Calculated properties

beta-CoGa (-4.5% (001) biaxial strain) was studied in LAK, where its density of states within about 0.2 eV of the Fermi energy equals 0.524 states/eV per atom, its mean Fermi velocity ⟨vF⟩ equals 3.586 10⁵ m/s, its E(ε) − E(0) equals 27.60 meV atom⁻¹ and its mean in-plane stress (negative in compression) equals -7.812 GPa.